Calculated properties

compound  symmetry  system  method  result
tetragonal CaCrCoC₂  I-4m2, No. 119  -  PBEsol+SOC  density of states within about 0.2 eV of the Fermi level 0.719 states/eV per atom; largest spin moment on one atom 0.522 μB; largest orbital moment on one atom, in size 0.007 μB
monoclinic BeAs₂  C2/c, No. 15  under 4 GPa pressure  TM  hole mass (harmonic mean over directions) 0.187 m_e